Task: estimate the r²SCAN on r²SCAN+rVV10 geometries result for intact adsorbed HfCp2Me2 on adsorbate-free Mo (110) facet (coverage 0.89 per nm²) (remark: partly dissociated, with a bond stretched by over 18%; at best metastable, as a reacted form is lower).
Answer: Φ_(surface+adsorbate) 3.22 eV

Task: estimate the r²SCAN on r²SCAN+rVV10 geometries result for intact adsorbed AsH3 on bare C54-TiSi2(001) (coverage 0.64 per nm²) (remark: the thin slab distorts; the surface is metastable, as it has a lower form; at best metastable, as a reacted form is lower).
Answer: Φ_(surface+adsorbate) 3.52 eV